Simulation summary

Within r²SCAN, Mg3Hf2Pd3 in P4mm is found to have a ΔEf of -0.6 eV per atom.
Nd4PO4Cl in P-3m1 was studied in r²SCAN, where its ΔEf equals -3.1 eV per atom.
Within r²SCAN, CuZr4S8 in R-3m (non-spin-polarized) is found to have a ΔEf of -1.6 eV per atom.
Within r²SCAN, KPrO2 in R-3m is found to have a ΔEf of -2.8 eV per atom.
Pt15Ag4Ge5 in P-1 was studied in r²SCAN, where its ΔEf equals -0.3 eV per atom.
Within HSE06+D3, BiNbO3Cl2 in C2/m is found to have a ΔEf of -1.8 eV per atom.
Within r2SCAN+rVV10, CaBeSi in P4/nmm is found to have a ΔEf of -0.4 eV per atom.
Measurements on PbClF (P4/nmm) find a formation enthalpy of -534.7 kJ/mol (298 K). Within r²SCAN, matlockite (PbClF) in P4/nmm is found to have a ΔEf of -2.0 eV per atom.
Within r²SCAN, Y2B2Cl in P-6m2 is found to have a ΔEf of -1.1 eV per atom.
TbNiBC in P4/nmm was studied in r²SCAN, where its ΔEf equals -0.6 eV per atom.
Experiment gives PtTe2 (P-3m1) a formation enthalpy of -14 kcal/mol (298 K). PtTe2 in Pbca was studied in r2SCAN+D4, where its ΔEf equals -0.3 eV per atom.
Within r2SCAN+rVV10, elpasolite Cs2NaScCl6 is found to have a ΔEf of -2.5 eV per atom.
Within r²SCAN, ErThAl4 in P6/mmm is found to have a ΔEf of -0.5 eV per atom.
Within PBEsol, TiBH in R-3m is found to have a ΔEf of -0.9 eV per atom.
Within r²SCAN, ScRe2BC in Cmcm is found to have a ΔEf of -0.5 eV per atom.
Mg2Cu2GaAl in Ama2 was studied in r²SCAN, where its ΔEf equals -0.2 eV per atom.
La2MgAl2S7 in P21 was studied in r²SCAN, where its ΔEf equals -1.8 eV per atom.
Within r²SCAN, Cs3NaW2O8 in P-3m1 is found to have a ΔEf of -2.4 eV per atom.
Within PBE, ThAu2Pb in Fm-3m is found to have a ΔEf of -0.5 eV per atom.
Experiment gives Ta2O5 (β, orthorhombic) a formation enthalpy of -2047.3 kJ/mol. B-Ta2O5 in C2/c was studied in r²SCAN, where its ΔEf equals -3.1 eV per atom.
ThRhSb2 in P4/nmm was studied in PBEsol, where its ΔEf equals -0.8 eV per atom.
SrRu2As2 in I4/mmm was studied in PBE, where its ΔEf equals -0.7 eV per atom.
Within r²SCAN, Gd3Sc3OsPd2 in P-62m is found to have a ΔEf of -0.5 eV per atom.
LiAc2Rh3 in R-3m was studied in r²SCAN, where its ΔEf equals -0.5 eV per atom.